Computed values

monoclinic HfO$_{2}$, palladium replacing hafnium, net magnetization 1 μB (q = +1), 0 μB (q = 0)
functional: DFT-HSE06
mass-weighted displacement ΔQ between the charge states (+1/0): 3.12 amu^½ Å
largest displacement of an atom between the charge states (+1/0): 0.16 Å